In3P2Sb in #156, point defect Te_{Sb}, 1/4 substitution; RPBE (remark: doubtful: it includes the strain energy of another functional's geometry); substitution energy: -0.27 eV
cubic diamond (C), point defect As_{C}, 1/54 substitution; DFT (PBEsol) (remark: doubtful: it includes the strain energy of another functional's geometry); substitution energy: 9.97 eV
rhombohedral GeTe, point defect As_{Te}, 1-in-16 doping, with +1% equibiaxial strain parallel to (0001); optB88-vdW (remark: doubtful: it includes the strain energy of another functional's geometry); substitution energy: 0.83 eV
vacancy-ordered double perovskite Cs2SnCl6, point defect Rb_{Cs}, 1/8 substitution; RPBE (remark: doubtful: it includes the strain energy of another functional's geometry); substitution energy: 0.28 eV
MgSiO3 in C2/m, Cl substituting for O (site 2 of 3), 1 in 18; DFT (LDA); substitution energy: 6.31 eV
NaAlGe in P4/nmm, Sn substituting for Ge, 1 in 8; DFT (LDA) (remark: doubtful: it includes the strain energy of another functional's geometry); substitution energy: 0.29 eV
ScSi2NbO8 in #119, point defect Ta_{Nb}, 1/4 substitution; PET-OMat-S (machine-learned potential); substitution energy: -1.18 eV
cubic BaSnO3, point defect Sb_{Sn}, 1/7 substitution; PET-OMat-S (machine-learned potential); substitution energy: 0.56 eV